First-principles data

Within HSE06 ΔSCF on r2SCAN+rVV10 geometries, a C atom (bonded to 3 H and C; C-C 1.53 Å) of intact adsorbed ZnEt2 on bare β-Si3N4(10-10) (coverage 0.76 per nm²) (remark: its lab check passed, but had no case like this; at best metastable, as a reacted form is lower) is found to have a core-level C 1s binding energy (from the vacuum level of the adsorbate-free surface, calibrated to one measured line) of 289.05 eV. Within PBEsol ΔSCF on r2SCAN+rVV10 geometries, a C atom (in C7H6O; bonded to H, O and C, and to C of the surface) of reacted benzaldehyde (turned into C8H9O (with CH3 from the slab, on Si)) on amorphous SiO2 surface with OSiMe3 and OH densities of 2.1 and 2.1 nm⁻², respectively (surface concentration Γ = 0.69 nm⁻²) (remark: its lab check passed, but had no case like this; one small patch, and a learned potential made the glass; the surface is metastable, as it has a lower form; other products may be lower) is found to have a core-level C 1s binding energy (from the vacuum level of the adsorbate-free surface, calibrated to one measured line) of 291.44 eV.